ordered In0.25Al0.5Ga0.25P0.75Sb0.25 in #46
functional: HSE06 hybrid DFT
heat of formation: -0.41 eV atom⁻¹

C6H8As2O4S in #11
functional: r2SCAN+D3(BJ)
heat of formation: -0.26 eV atom⁻¹